HfZrO4 (Cmmm), interstitial N / HSE06 hybrid DFT (remark: this charge state isn't settled) / nearest-neighbor N-Zr distance (charge state -5): 2.12 Å